Calculated properties

Task: estimate the DFT-r2SCAN result for the (112) surface of Ta5PtZn2 [P-4m2].
Answer: surface energy per unit area 2.43 J m⁻²